DFT results

| crystal | symmetry | case | functional | remark | result |
|---|---|---|---|---|---|
| nickeline (NiAs) | #194 | (10-11) top surface, current along [-12-10], single crystal with fully diffuse surfaces | r2SCAN + a Boltzmann size-effect model | not checked against measurements; its bulk resistivity comes from a calculation that missed its lab check; the lattice has imaginary phonons at 295 K in one or more functionals | thin-film resistivity at 295 K and 5 nm thickness 24.5 μΩ cm; thin-film resistivity at 295 K and 10 nm thickness 19.7 μΩ cm; thin-film resistivity at 295 K and 20 nm thickness 17.3 μΩ cm |
| hexagonal close-packed Os | - | (10-10) top surface, current in that plane and perpendicular to [-12-10], single crystal with fully diffuse surfaces | r2SCAN + a Boltzmann size-effect model | - | thin-film resistivity at 295 K and 5 nm thickness 8.06 μΩ cm; thin-film resistivity at 295 K and 10 nm thickness 6.95 μΩ cm; thin-film resistivity at 295 K and 20 nm thickness 6.33 μΩ cm |
| tetragonal ScCo₂Si₂ | #139 | averaged over orientations, single crystal with fully diffuse surfaces | RPBE + a Boltzmann size-effect model | not checked against measurements; its bulk resistivity comes from a calculation that missed its lab check | thin-film resistivity at 295 K and 5 nm thickness 35.4 μΩ cm; thin-film resistivity at 295 K and 10 nm thickness 27.6 μΩ cm; thin-film resistivity at 295 K and 20 nm thickness 23.5 μΩ cm; thin-film resistivity at 295 K and 50 nm thickness 21.1 μΩ cm |
| CaZn2Al2 | I4/mmm | averaged over orientations, single crystal with fully diffuse surfaces | PBEsol + a Boltzmann size-effect model | not checked against measurements; its bulk resistivity comes from a calculation that missed its lab check | thin-film resistivity at 295 K and 5 nm thickness 19.1 μΩ cm; thin-film resistivity at 295 K and 10 nm thickness 14.0 μΩ cm; thin-film resistivity at 295 K and 20 nm thickness 11.1 μΩ cm; thin-film resistivity at 295 K and 50 nm thickness 9.39 μΩ cm |